DFT results

pristine C54 TiSi2(001), N atom (bonded to 3 H, and to Ti of the surface) of intact adsorbed NH3, coverage 0.64 per nm²
functional: RPBE ΔSCF on r2SCAN+rVV10 geometries
remark: not checked against measurements; the thin slab distorts; the surface is metastable, as it has a lower form
EB(N 1s) + Φ(adsorbate-free surface) − EB(N 1s of N bonded to 3 H in gas-phase NH3): -1.23 eV

random zinc-blende InP0.5As0.5 alloy
functional: r²SCAN
average Bader charge on In: 0.91 e
average Bader charge on As: -0.86 e
average Bader charge on P: -0.97 e

[Pt(H2O)4]²⁺(aq) + C2H3N3(aq) ⇌ [Pt(C2H3N3)(H2O)3]²⁺(aq) + H2O, ligand, in any protonation state: 1,2,4-triazole
functional: PBE0-D3(BJ)/SMD//B3LYP-D4 with 12 explicit outer waters
remark: the same calculation in ωB97M-V/SMD missed its lab check; the method's mean absolute error on like measurements is 2.2 log units
log₁₀ K_bind (25 °C): 11.5

a-InGaZnO (In:Ga:Zn = 1:2:1), O atom (bonded to 1 In, 1 Ga and 1 Zn; 3.16 Å from the defect) at interstitial H (charge -1; as a hydroxyl; nearest metals Ga at 2.5 Å, Ga at 2.6 Å, Zn at 2.6 Å, In at 2.8 Å and Ga at 2.8 Å)
functional: r²SCAN
remark: such values missed their lab check; a learned potential made the glass; it may ionize in a larger cell; metals trap two of the electrons, and in HSE06 such forms are almost never as stable as charge +1; the sign means little, as η is near 1
nuclear quadrupole coupling constant C_Q of ¹⁷O: 4.19 MHz
electric-field-gradient (EFG) asymmetry η: 0.98

otherwise hydrogen-covered silicon (001)-(2×1) surface, reaction GeH4(g) → GeH3* + H* (dissociative adsorption) at neighbouring atoms of two dimers in one row (bare Si and bare Si), 2.36 nm² cell
functional: transition-state theory on rev-vdW-DF2//r2SCAN+rVV10
remark: r2SCAN+rVV10 missed its lab check on barriers; the saddle may be that of another motion
log10(rate/s⁻¹) per free site from the gas at 1 Torr, 800 °C: 4.4
log10(rate/s⁻¹) per free site from the gas at 1 Torr, 1000 °C: 4.3

K single atom on a free-standing 1H-WS2 monolayer with a single O-for-S substitution in the top S layer, at the transition state for passing through
functional: r2SCAN+rVV10
z (mid-plane of the sheet = 0): -0.26 Å
K Bader charge: 0.61 e
Hirshfeld spin population of K, N↑ − N↓: 0.04 μB
spin moment of the whole cell (N↑ − N↓): 1 μB
d_min(K–O): 2.21 Å
d_min(K–W): 2.29 Å

NaCl (Fm-3m, cubic), cleavage fracture on (211) planes, cut between atomic planes 1.14 Å apart, with Na and Cl outermost on both sides
functional: PBEsol on rescaled r2SCAN geometries
remark: not checked against measurements
relaxed work of separation W_sep in the 1×1 surface cell (both surfaces combined): 0.935 J/m2
ideal work of separation W_sep to create two unrelaxed surfaces: 1.41 J/m2
rigid-block cohesive strength estimated at the separation of maximum traction in r2SCAN: 5.62 GPa

thermal ALD of Ni2Si on Ni-terminated δ-Ni2Si(100) (axes b < a < c) from Ni(CH2CHCH2)Cp, then SiH3N(CH3)2, doses: 10 Pa for 2 s then 100 Pa for 10 s, with 5 s purges
functional: a mean-field microkinetic model on rev-vdW-DF2 (worse than guessing on published processes)
remark: this model missed its lab check; growth from the precursor alone may be false; the precursor already loosens a ligand as it lands; the model has no sink for the precursor's carbon, so any that stays limits growth; saturation is unsure, as dense layers rebuild the surface; no growth of Ni2Si, with solid C favoured; that may be false, as this functional puts deposition too far uphill; not yet steady
net areal density of Ni atoms added per cycle at 100 °C: 0.0051 atoms/nm²
net areal density of Si atoms added per cycle at 100 °C: 0.010 atoms/nm²

interstitial Bi in amorphous Si3N4, charge +3, Fermi level at mid-gap, mean over cells' lowest sites
functional: r²SCAN
remark: not checked against measurements; a learned potential made the glass; the guest binds to a flaw of the glass in some cells
E_sol vs. bulk Bi: 5.07 eV
solution energy relative to an isolated Bi atom: 2.79 eV

WOF3* → WOF2* + F* on W(110)
functional: harmonic transition-state theory on rev-vdW-DF2
remark: this method missed its lab check on barriers
log10(kf/s⁻¹) at 200 °C: 4.7
log10(kf/s⁻¹) at 300 °C: 6.2
log10(kf/s⁻¹) at 400 °C: 7.2
log10(k_rev/s⁻¹) at 300 °C, per site at unit coverages: 6.9

dissociation of Si3H8* into SiH3SiH2* and SiH3* on the Ni/Si-terminated NiSi(111) surface precovered with 2.6 Si atoms per nm², 1.16 nm² cell
functional: r2SCAN+rVV10//rev-vdW-DF2
remark: the same calculation in rev-vdW-DF2 missed its lab check on clean surfaces' barriers; DFT didn't follow the whole path
forward activation barrier from the adsorbed reactant: 0.52 eV
transition-state energy relative to the separately adsorbed products: 1.67 eV
transition-state energy referenced to the vapor-phase reactant: 0.03 eV
ΔΔE_TS (covered − clean, each vs. gas phase): 0.27 eV

a-SiO2 (4.1 Si-CH3/nm²), aniline adsorbed, 1.45 nm² cell
functional: transition-state theory on ωB97M-V//r2SCAN+rVV10
remark: not checked against measurements; one patch of a glass that a learned potential made; the slab may have a lower form
Arrhenius E_des for intact molecular desorption at 250 °C: 0.80 eV
log10 of the first-order rate constant for molecular desorption in s⁻¹ at 150 °C: 7.3
log10 of the first-order rate constant for molecular desorption in s⁻¹ at 250 °C: 9.1
log10 of the first-order rate constant for molecular desorption in s⁻¹ at 350 °C: 10.4
log10 of the first-order rate constant for molecular desorption in s⁻¹ at 450 °C: 11.2